Computed values

formula & system & theory & remark & minimum C–C interatomic distance [Å] & minimum C–Ru interatomic distance [Å] & minimum C–W interatomic distance [Å] & minimum Ru–Ru interatomic distance [Å] & minimum Ru–W interatomic distance [Å] & minimum W–W interatomic distance [Å] \\
\hline
amorphous Ru30W45C25 & melt-quenched & DFT (PBEsol) & a learned potential made the glass & 2.39 & 1.93 & 1.99 & 2.49 & 2.43 & 2.55 \\